First-principles data

* non-crystalline InGaZnO4 formed by cooling at 3 kelvin per picosecond, Ga atom (bonded to 5 O; 3.98 Å from the defect) at interstitial H (charge -1; as H on metal; nearest metals In at 1.8 Å, Ga at 1.9 Å, Ga at 2.5 Å, Ga at 2.8 Å and In at 3.8 Å): HSE06 on r2SCAN geometries (remark: such values missed their lab check; a learned potential made the glass; usually not the lowest form at this charge; includes a lasting rearrangement of the glass) NQCC C_Q for Ga-71 -22.0 MHz